First-principles data

o-phase Hf0.5Zr0.5O2 with W(001) top and bottom electrodes, model's 20 W atoms bonded to 13 W in the electrode in a stack by PBEsol on r2SCAN geometries (remark: atoms' shifts narrowly missed their lab check; one small model of the interface) => initial-state ⟨ΔEB⟩ of W 4f referenced to the mean line inside the electrode -0.12 eV, minimum W 4f initial-state CLS with respect to the average line position in the electrode interior -0.29 eV, maximum initial-state W 4f core-level shift relative to the mean line inside the electrode 0.06 eV